In5N4P in R3m, -0.75% axial strain in the [0001] direction; r2SCAN (remark: without LO-TO splitting); top zone-centre optical mode: 572 cm⁻¹
Hg8S5Te3 in P3m1; Stillinger-Weber (force field) (remark: without LO-TO splitting); top zone-centre optical mode: 338 cm⁻¹
Rb2InBiI6 in R3, at p = 1 GPa; r2SCAN (remark: without LO-TO splitting); top zone-centre optical mode: 117 cm⁻¹
Rb2K2Sr3CaBi4 in Fmm2, using the Rb2K2Sr3CaSb4 cell parameters; r2SCAN (remark: without LO-TO splitting); top zone-centre optical mode: 182 cm⁻¹